Q: What does HSE give for Ag on In's site in bixbyite In2O3 (Ia-3) (charge +1, spin 1/2, on the In site with 6 O at a mean 2.18 Å, about Ci symmetry, nucleus: In with 6 O at 2.12 to 2.26 Å, 3.37 Å from the atom with the most spin, mean of 2 alike) (remark: the sign means little, as η is near 1)?
A: The NQCC of ¹¹⁵In is 90.7 MHz and the EFG asymmetry parameter η is 0.97.

Q: What does PBEsol on HSE06 geometries give for W replacing In adjacent to Mg replacing Zn in InGaZnO₄ (P2/m, #10) (Ga and Zn ordered in rows, charge +2, spin 1/2, on the In site with 6 O at a mean 2.19 Å, about C1 symmetry, nucleus: In with 6 O at 2.13 to 2.29 Å, 3.35 Å from the atom with the most spin, mean of 2 alike) (remark: sensitive to the k-mesh)?
A: The NQCC of ¹¹⁵In is 158 MHz and the atomic spin population (Voronoi partitioning) is 0.025 electrons.